At the HSEsol+SOC level, the (0 1 0) face of vanadium nickel germanide (VNiGe) in P2₁/m, no. 11 (10.1 Å film) shows a work function of 4.71 eV.

According to HSE06, BaCu₂Ga₅ intermetallic in Immm, no. 71 has a density of states within about 0.4 eV of the Fermi level of 0.273 states/eV per atom.